Computed values

With DFT-LDA, we obtain for a hexagonal Ca3STe2(10-10) slab (P63/mmc, no. 194) (d_slab = 11.0 Å) (remark: doubtful: the cells may differ in a second way, such as a distortion that only some of them made, so their differences needn't come from the stated change) an IP of 4.33 eV.
Calculations on a sheet of Ti2TeSe6 (C2/m) (1 layer) with HSE12 yield a calculated bandgap energy of 1.00 eV.
Calculations on stibnite Sb2S3 (Pnma) with rVV10 yield a calculated largest energy gap near the Fermi level of 1.217 eV and a calculated E_LUMO − E_HOMO of 1.217 eV. Experiment gives it a band gap of 1.62 eV.
With DFT (PBEsol), we obtain for a neutral Ba vacancy in orthorhombic Ba2Pt5Ga4 (Fmmm, no. 69) (vs. pure elements, 33 atoms/cell) an energy of formation of 2.88 eV.
Calculations on monoclinic CsRbIn2Br4 (C2, no. 5) with HSE12s (remark: doubtful: it includes the strain energy of another functional's geometry) yield a mixing energy relative to CsInBr2 and RbInBr2 in the C2/c structure of 2.751 meV/atom.
With r2SCAN meta-GGA, we obtain for tetragonal ordered Zr0.5Ti0.5N (I41/amd, no. 141) a density of states within about 0.2 eV of the Fermi energy of 0.402 states/eV per atom.
Calculations on a neutral V-on-Nb antisite in NbV4In (F-43m) (24-atom cell) with r²SCAN-L yield a density of states within about 0.4 eV of the Fermi energy of 1.273 states/eV per atom.
With PET-OMat-S (machine-learned potential), we obtain for a neutral N vacancy (4-fold site) in orthorhombic ordered Sc0.5Al0.5N (Pmc21, no. 26) (vs. pure elements, 32 atoms/cell) (remark: doubtful: it relaxed to a cell whose proportions differ from the given one's by over 8%) an energy of formation of 3.53 eV.
Calculations on Tl2PdCl3Br (Amm2) with HSE06 hybrid DFT yield a calculated E_LUMO − E_HOMO of 1.968 eV.
Calculations on S incorporated on the Br sublattice in monoclinic Ba2CN2Br2 (C2/m, no. 12) (1 out of 8) with HSE06 hybrid DFT yield a calculated largest energy gap near the Fermi level of 3.536 eV, a calculated E_LUMO − E_HOMO of 1.367 eV, a cell spin magnetic moment of 1 μ_B and a largest local magnetic moment (spin contribution) of 0.838 μ_B.
Calculations on a trigonal Cs2TaBr6(0001) slab (P-3m1, no. 164) (d_slab = 18.8 Å) with DFT-LDA yield a work function of 3.75 eV.
Calculations on a neutral Rh-on-Cu antisite (next to 12 Cu) in cubic RhCu7 (Fm-3m, no. 225) (32-atom supercell) with r2SCAN meta-GGA yield a density of states within about 0.4 eV of the Fermi energy of 0.590 states/eV per atom.